Computed values

| Compound | Space group | System | Functional | Remark | Result |
|---|---|---|---|---|---|
| zero-bias MIM junction of FE Hf0.5Zr0.5O2(001) (Pca2_1) with W(110) on both sides | - | 8 cation planes thick, ordered alloy, bcc W strained to fit the film, abrupt single-domain model, polarization counted from cubic fluorite, with Mg in place of all the outermost cations and 1 O removed for each outermost cation at its top interface, polarized away from the top interface, at the interface that the polarization points toward | r2SCAN+rVV10 | not checked against measurements; the film became distorted at an interface | interface distance d from the film's terminal cations to the electrode's first atomic layer 2.59 angstrom; buckling Δz of the first electrode plane 0.34 angstrom; electrode Bader charge (half nearest the interface) 0.08 e/nm²; average net charge on the film's outermost oxygen atoms from Bader analysis -1.26 e; maximum height of the film's O atoms above its outermost cation plane 0.94 angstrom |
| initially bare Ag(111), after adsorbing 3.5 F per nm² | - | 0.86 nm² cell | r2SCAN+rVV10 | from a provisional projection | mean F–Ag pair ICOHP at the fcc adsorption site (added F coordinated by 3 Ag) -0.82 eV; average F-Ag bond order (ICOBI) for added F at an fcc hollow site bonded to 3 Ag 0.11 |
| Mg substituting for Ru at the RuAl(110)/Ti-terminated TiN(111) coincidence interface | - | one solute atom per 1.64 nm², matched at 13:21 surface cells, rotated by 11.3°, TiN strained by 1.7% and -1.2% | r2SCAN | not checked against measurements; an idealized interface, with no sites tried inside the TiN | E_seg at the most stable segregation site, relative to a substitutional site in bulk RuAl (negative if bound) -0.01 eV |
| amorphous ternary oxide containing gallium and zinc in a mole ratio of 5 to 1 | - | Ga atom (bonded to 4 O; 3.89 Å from the defect) at an O vacancy (charge +2; the missing O was bonded to 2 Ga and 2 Zn; nearest metals Ga at 2.2 Å, Ga at 2.4 Å, Zn at 2.5 Å, Zn at 2.8 Å and Ga at 3.4 Å) | LAK on r2SCAN geometries | such values missed their lab check; a learned potential made the glass | C_Q (e²qQ/h) of ⁷¹Ga 23.2 MHz |
| clean rutile GeO2 (110) surface | - | ordered monolayer of the amine C4H11N (R-NH2 → RNH2*, R = butyl), 4.2 molecules per nm², 3 per cell | optB88-vdW on rev-vdW-DF2 geometries | this kind of calculation missed its lab check; sensitive to the slab's thickness; such changes were mostly too negative; not every molecule is bonded to the surface | vacuum level shift ΔE_vac on coating, excluding band bending -2.89 eV |
| gaseous Sb(NMe2) | - | name: (dimethylamido)antimony | binary-encounter-Bethe (BEB) theory on G0W0 levels//ωB97X-D3(BJ) | not checked against measurements; a ground state's spin is unsure | peak position of the electron-impact ionization cross section 63 eV |
| Al(CH3)3 adsorbed at Al/Ni-terminated NiAl(110) with 1.2 nm⁻² of pre-adsorbed iPr-dad | - | 1.64 nm² cell, iPr-dad: 1,4-diisopropyl-1,4-diazabutadiene | r2SCAN+rVV10//rev-vdW-DF2 | the same calculation in rev-vdW-DF2 missed its lab check on clean surfaces | E_ads (negative if bound) -1.15 eV |
| wurtzite ZnO | P63mc | Cr on Zn's site, in its lowest form at each charge | DD-r2SCAN | not checked against measurements | defect relaxation volume in charge state +2 at EF = E_VBM 5.4 Å3; relaxation volume ΔV_rel of the +2 charge state, Fermi energy at the conduction band edge 10.3 Å3; biaxial strain coefficient of the formation energy ((001) plane, tensile strain positive) in charge state +2, Fermi energy at the valence-band maximum -88 meV/%; dE^f/dε under [100] uniaxial tension, charge state +2, EF = EV -24 meV/% |
| tetragonal HfAl3 | I4/mmm | free-standing [110] NW (diameter 0.97 nm), D022 structure, 24 atoms per repeat, as Al18Hf6, 300 K, current along the wire | PBEsol on rescaled r2SCAN geometries | not checked against measurements | conductance in the ballistic limit 4.94 G₀; ballistic Landauer conductance per cross-sectional area G/A 0.522 ×10¹⁵ S/m²; ballistic conductance per unit area normalised by its bulk value 1.13; conductivity normalised by its bulk value at the same constant τ 0.457 |
| diamond (C) | - | substitutional O adjacent to substitutional O, charge +1, spin 1/2, about Cs symmetry, nucleus: C with 3 C at 1.47 to 1.49 Å, with the most spin | PBEsol on HSE06 geometries | - | ¹³C isotropic hyperfine parameter a_iso 122 MHz; anisotropic ¹³C HFC A_aniso (A∥ = A_iso + 2A_aniso) 66.2 MHz; Voronoi atomic spin population ρ 0.557 electrons |
| adsorbate-free MgO(100) | - | ordered monolayer of the phosphonic acid C12H27O3P (R-PO(OH)2 → RPO3H* + H*, R = dodecyl, H* on a surface anion), 4.55 molecules per nm², 2 per cell | rev-vdW-DF2 | this kind of calculation missed its lab check; protons moved, so the layer isn't quite the equation's product; the molecules pull a cation off the surface, and may etch it | monolayer thickness (top atom of the uncoated surface to top atom of the molecules, excluding H) 15.3 angstrom |
| CH2CHN(CH2)CH2 surface species on a Ni2Al3(10-11) slab with aluminum termination | - | - | rev-vdW-DF2 | this method missed its lab check | ΔEf (vs. CH4(g), NH3(g), H2(g)) 2.92 eV |
| initially bare monoclinic HfO2(-111), after adsorbing 5.3 HBr per nm² | - | 1.31 nm² cell | r2SCAN+rVV10 | a rebuilt layer, which a real surface needn't reach | number of broken back bonds per cell 6 |
| H/InN(0001), with the reaction site excluded from the H coverage | - | reaction C2H5* → H* + C2H4(g) (β-hydride elimination; the group's β H atom goes to the In atom that bore the alkyl) at two neighbouring top atoms (In-C2H5 and In-H), H on three top atoms in four, 1.30 nm² cell | transition-state theory on rev-vdW-DF2//r2SCAN+rVV10 | not checked against measurements; the products lie above the transition state | decadic logarithm of the kinetic constant for passing over the barrier, k in s⁻¹, at 400 °C 4.7; decadic logarithm of the kinetic constant for passing over the barrier, k in s⁻¹, at 550 °C 6.2; decadic logarithm of the kinetic constant for passing over the barrier, k in s⁻¹, at 700 °C 7.2 |
| SiCl4* → SiCl3* + Cl* step on Si-terminated NbSi2(10-12) at a CH3O precoverage of 3.9 nm⁻² | - | 1.53 nm² cell | rev-vdW-DF2 | - | Cl–Si distance in the transition state, breaking bond 2.11 angstrom; absolute value of the transition-state imaginary frequency, frozen slab 80 cm-1; Q_ads^TS (Bader, net) -0.36 e; zero-point energy contribution to the forward activation barrier -0.02 eV |
| amorphous In-Ga-Zn oxide (In:Ga:Zn = 2:1:2) | - | O atom (bonded to 2 In and 2 Ga; 3.70 Å from the defect) at an O vacancy holding one H (charge +1; as H on metal; the missing O was bonded to 2 In and 1 Ga; nearest metals In at 2.0 Å, Ga at 2.0 Å, In at 2.1 Å, Ga at 3.2 Å and Zn at 3.6 Å) | r2SCAN | not checked against measurements; a learned potential made the glass; includes a lasting rearrangement of the glass; without the cell's charged background, about 0.2 eV higher per unit of positive charge; with the core hole its sign may differ | initial-state contribution to the O 1s binding energy shift from the average over O atoms in the defect-free film -0.15 eV; initial-state O 1s core-level shift (CLS) from the same atom's binding energy in the pristine structure -0.13 eV |
| elementary step MoO2I2* → MoO2I* + I* on Al-covered Mo(321) with 5.4 preadsorbed Al atoms per nm² | - | 1.11 nm² cell | harmonic transition-state theory on optB88-vdW//rev-vdW-DF2 | the same calculation in rev-vdW-DF2 missed its lab check on clean surfaces' barriers; it may split as it lands; may be too fast, as any rise to the separated fragments isn't counted | decadic logarithm of the forward rate coefficient in s⁻¹ at 200 °C 9.7; decadic logarithm of the forward rate coefficient in s⁻¹ at 300 °C 10.3; decadic logarithm of the forward rate coefficient in s⁻¹ at 400 °C 10.6 |
| 2H-MoSe2 (P63/mmc) with Si on 2.08% of the Se sites (6.7×10²⁰ cm⁻³) | - | bulk layered crystal, periodic array of neutral dopants, at the undoped r2SCAN+rVV10 lattice, no spin-orbit coupling | r2SCAN on r2SCAN+rVV10 geometries | not checked against measurements | ΔE_VBM (doped minus undoped, host cores aligned) -0.053 eV; Bloch character retained by the valence band edge 89 %; Si character of the VBM 1.1 %; host-core-aligned shift of the conduction band minimum (CBM) with doping 0.016 eV; remaining spectral weight at the bottom of the conduction band 95 %; Si-projected weight of the conduction-band edge 0.1 % |
| reaction HCOOH* → HCO* + OH* on Rh(111) precovered with 1.9 (EtCp) per nm² | - | 1.57 nm² cell | rev-vdW-DF2 | this method missed its lab check on clean surfaces' barriers | activation energy from the adsorbed reactant 0.38 eV; reverse reaction barrier with respect to separately adsorbed products 0.61 eV |
| amorphous ternary oxide containing indium and gallium in a mole ratio of 1 to 5 | - | Ga atom (bonded to 4 O; 2.31 Å from the defect) at interstitial H (charge -1; as a hydroxyl; nearest metals Ga at 2.2 Å, Ga at 2.3 Å, In at 2.7 Å, Ga at 3.3 Å and Ga at 3.6 Å) | LAK on r2SCAN geometries | such values missed their lab check; a learned potential made the glass; the structure isn't a minimum in HSE06; it may ionize in a larger cell; metals trap two of the electrons, and in HSE06 such forms are almost never as stable as charge +1 | C_Q (e²qQ/h) of ⁷¹Ga -18.6 MHz |
| β-Si3N4(0001) with 6.0 NH2 and 6.0 NH per nm² | - | reaction Ta-N-H* + TaCl5 → Ta-N-TaCl4* + HCl (next cycle's ligand exchange; following N-H* + TaCl5 → N-TaCl4* + HCl and then N-TaCl4* + NH3 → N-TaCl3(NH2)* + HCl and then N-TaCl3(NH2)* + NH3 → N-TaCl2(NH2)2* + HCl and then N-TaCl2(NH2)2* + NH3 → N-TaCl(NH2)3* + HCl and then N-TaCl(NH2)3* + NH3 → N-Ta(NH2)4* + HCl; the grafted Ta is bonded to one NH of the surface), 1.50 nm² cell | r2SCAN+rVV10 | - | top of the slab's occupied states referenced to vacuum before the step -4.36 eV; slab ε_LUMO referenced to the vacuum level (before reaction) -0.98 eV; E_HOMO (slab, vs. vacuum, after reaction, any gas product removed) -5.84 eV; post-reaction slab LUMO (vs. vacuum, any volatile product removed) -3.84 eV |
| silicon-doped InSb (F-43m) with a dopant concentration of 4.5×10²⁰ atoms/cm³ (3.12% of the antimony replaced) | - | periodic array of neutral dopants, at the undoped r2SCAN+rVV10 lattice, no spin-orbit coupling | HSE06 on r2SCAN geometries | this method missed its lab check | calculated carrier-induced bandgap shift at matched hole density (undoped host, uniform neutralising background) -0.012 eV; upward shift of the absorption onset energy (pristine host, same hole density, uniform neutralising background) 0.392 eV; optical effective mass of the undoped host with the same number of holes in a jellium background 0.369 mₑ; unscreened plasma energy Ep of the host crystal with the same hole density compensated by jellium instead of dopant ions 1.30 eV |
| second intermediate in the aqueous cleavage of the Si-Si bond of SiHF2-SiH3 (a cluster model of silicon) by water (helped by NH3) | - | 3 further explicit waters, etchant at 1 mol/L, associative path; at this point: with the bond broken and a new group on the center | B3LYP-D4/C-PCM | - | Si–Si(leaving group) distance 3.929 angstrom; length of the new Si-O bond 1.605 angstrom; bond angle between the newly attached and departing groups 90 ° |
| 4H-SiC(11-20), clean before adsorbing 18.6 F nm⁻² | - | 1.07 nm² cell | r2SCAN+rVV10 | a rebuilt layer, which a real surface needn't reach; from a provisional projection | mean F-Si ICOHP for added F bonded to 1 Si -9.03 eV; ⟨ICOBI⟩(F–Si), added F, CN_Si = 1 0.68 |
| amorphous ternary oxide containing indium and zinc in a mole ratio of 1 to 5 | - | O atom (bonded to 4 Zn; 3.38 Å from the defect) at interstitial H (charge -1; as H on metal; nearest metals Zn at 1.6 Å, Zn at 1.7 Å, Zn at 2.9 Å, Zn at 3.2 Å and Zn at 3.2 Å) | LAK on r2SCAN geometries | such values missed their lab check; a learned potential made the glass; usually not the lowest form at this charge; includes a lasting rearrangement of the glass | electric quadrupole coupling constant C_Q of the O-17 nucleus 1.35 MHz |
| Ru(dmpd)2* → Ru(CH3C(CH2)CHC(CH2)CH2)(dmpd)* + H* on Ru(10-15) with 5.9 CO nm⁻² preadsorbed | - | 1.69 nm² cell, dmpd: 2,4-dimethylpentadienyl | RPBE//rev-vdW-DF2 | the reactant is unbound in this method, so this means little | activation energy from the adsorbed reactant 0.44 eV |
| amorphous ternary oxide containing gallium and zinc in a mole ratio of 1 to 1 | - | O atom (neighbours Ga at 1.87 Å (which has 3 O), Ga at 1.88 Å (4 O), Zn at 1.90 Å (3 O); 2.89 Å from the defect) at an O vacancy holding one H (charge 0; as H on metal; the missing O was bonded to 2 Ga and 2 Zn; nearest metals Zn at 1.8 Å, Ga at 2.1 Å, Zn at 2.6 Å, Ga at 2.8 Å and Zn at 3.1 Å) | HSE06 on r2SCAN geometries | a learned potential made the glass; it may ionize in a larger cell; this form is never the stable one in HSE06 | s-projected atomic spin population (PAW sphere) 0.018 electrons; on-site p spin magnetisation within the PAW radius 0.026 electrons |
| tetragonal Ta | P42/mnm | Ag at an interstitial site | optB86b-vdW on r2SCAN geometries | not checked against measurements | heat of solution of Ag from bulk silver 4.21 eV |
| aqueous oxidation of the Si-Si bond of Si(OH)3-Si(OH)3 (a cluster model of silicon) by peracetic acid | - | 3 further explicit waters, etchant at 1 mol/L, multistep oxidation | r2SCAN-D4/SMD//B3LYP-D4 | this method missed its lab check | ΔG‡ at 25 °C (maximum rise in G from the reactants or any prior minimum) 72.1 kJ mol⁻¹; base-10 logarithm of the per-bond Eyring rate in s⁻¹ at 25 °C and an etchant concentration of 1 mol L⁻¹ 0.2 |
| reaction SiHCl3* → SiHCl2* + Cl* on Ni-terminated δ-Ni2Si(100) (axes b < a < c) precovered with 5.7 Cl per nm² | - | 1.05 nm² cell | RPBE//rev-vdW-DF2 | the barrier may be too high, as the path starts above the reactants' lowest state | transition-state energy relative to the gas-phase reactant 1.43 eV; transition-state destabilization relative to the clean surface, both energies referenced to the gas (positive = less stable) 1.75 eV |
| gas-phase dissociative electron attachment e⁻ + GeCpMe3 → GeCpMe2⁻ + CH3 | - | - | ωB97M-V//ωB97X-D3(BJ) | not checked against measurements | thermodynamic threshold energy at 0 K 1.64 eV |
| Ti(NMe2)4 adsorbed on chlorinated rutile TiO2(110), with 2.6 terminal Cl and 2.6 bridging Cl per nm² | - | coverage 0.87 per nm², intact | r2SCAN+rVV10 | not checked against measurements; the gap nearly closes, so it's sensitive to the cell and method; depends on the slab's thickness | adsorption energy E_ads (negative = exothermic) -1.20 eV |